Computed values

LDA on r2SCAN+rVV10 geometries gives a free-standing (001) film of 6 cation layers cut from monoclinic (P21/c) Hf0.5Zr0.5O2 (Hf and Zr in alternate planes, 2×1 cell, bare, doped with 1 La for Hf and 1 F for O per 53 Å² cell, dopants in the second cation layer at the face with the lower vacuum level before doping) (remark: the same calculation in r2SCAN+rVV10 missed its lab check) a segregation energy relative to the film center (negative if favorable) of -0.430 eV per La.
PBEsol on r2SCAN+rVV10 geometries gives a freestanding ZrO₂ membrane with (111) faces and 6 cation layers, derived from the polar oIII polymorph (Pca2_1) (polar axis c, 1×2 cell, with 2 × (OH⁻ added on the positive face and H⁺ added on the negative face), doped with 2 La for Zr and 1 O vacancy per 92 Å² cell, dopants in the outermost cation layer at the polarization's negative face) (remark: the same calculation in r2SCAN+rVV10 missed its lab check; includes a lasting rearrangement of the host) a segregation energy relative to the film center (negative if favorable) of -1.443 eV per La.